compound & space group & system & theory & energy of formation [eV] \\
\hline
tetragonal MgGa₂Se₄ (magnesium gallium selenide) & I4̄ & neutral vacant Se site, μ_Se at the Se-rich limit & r²SCAN & 2.9 \\
HgTeO3 & P-1 & neutral O vacancy, O-rich & r²SCAN & 2.1 \\
TaNb2O6 & P42/mnm & neutral Nb vacancy, Nb-rich & r²SCAN & 1.3 \\
triclinic LiSr₃Pd intermetallic & P1̄ & neutral vacant Sr site, μ_Sr at the Sr-rich limit & r²SCAN & 0.9 \\
monoclinic AgCd₂GaSe₂S₂ & Cm & neutral vacant Cd site, μ_Cd at the Cd-rich limit & r²SCAN+rVV10 & 2.5 \\
tetragonal In₂GeSe & I4₁/amd & neutral vacant Se site, μ_Se at the Se-rich limit & r²SCAN+rVV10 & 1.4 \\
orthorhombic Ti₂Co₃Pt₃ intermetallic & Pmmm & neutral vacant Co site, μ_Co at the Co-rich limit & r²SCAN & 1.4 \\
tetragonal La₃CrN₅ (lanthanum chromium nitride) & I4/mcm & neutral vacant N site, μ_N at the N-rich limit & r²SCAN+rVV10 & 1.3 \\
CdSc₂S₄ thiospinel & - & neutral vacant Cd site, μ_Cd at the Cd-rich limit & r²SCAN & 4.1 \\
tetragonal TlAgCd₂Se₄ (thallium silver cadmium selenide) & I4̄2m & neutral vacant Se site, μ_Se at the Se-rich limit & r²SCAN & 1.6 \\
tetragonal KNaLaNbO₅ & P4/nmm & neutral vacant O site, μ_O at the O-rich limit & r²SCAN & 5.8 \\
MgTiN2 & Pnma & neutral N vacancy, N-rich & r²SCAN & 3.1 \\
tetragonal NaCuTe₂ (sodium copper telluride) & P4/nmm & neutral vacant Cu site, μ_Cu at the Cu-rich limit & r²SCAN+rVV10 & 0.5 \\
monoclinic Li₃FeCr₂O₆ (lithium iron chromium oxide) & C2/m & neutral vacant O site, μ_O at the O-rich limit & r²SCAN+U & 4.6 \\
monoclinic Sb₂AsSe₂ & C2/m & neutral vacant Se site, μ_Se at the Se-rich limit & r²SCAN & 1.3 \\
tetragonal MgHgSe₂ (magnesium mercury selenide) & I4̄2d & neutral vacant Mg site, μ_Mg at the Mg-rich limit & r²SCAN & 4.5 \\
Aurivillius-phase Bi₂W₂O₉ & Pbcn & neutral vacant W site, μ_W at the W-rich limit & r²SCAN & 13.3 \\
Sr2ErMoO6 & P21/c & neutral O vacancy, O-rich & r²SCAN & 5.7 \\
orthorhombic LaCrO₃ & - & neutral vacant La site, μ_La at the La-rich limit & r²SCAN & 9.8 \\
monoclinic Ag₂HgSnTe₂Se₂ & C2 & neutral vacant Ag site, μ_Ag at the Ag-rich limit & r²SCAN+rVV10 & 0.3 \\
orthorhombic HfMoO₄ (hafnium molybdenum oxide) & Cmmm & neutral vacant O site, μ_O at the O-rich limit & r²SCAN & 5.4 \\
orthorhombic Pd₃Cu₃Ga₂ intermetallic & Pmmm & neutral vacant Ga site, μ_Ga at the Ga-rich limit & r²SCAN & 1.7 \\
monoclinic MnCo₂Ni₈ intermetallic & C2/m & neutral vacant Ni site, μ_Ni at the Ni-rich limit & r²SCAN & 1.6 \\
orthorhombic Y₂AuSe (yttrium gold selenide) & Cmcm & neutral vacant Se site, μ_Se at the Se-rich limit & r²SCAN & 4.7 \\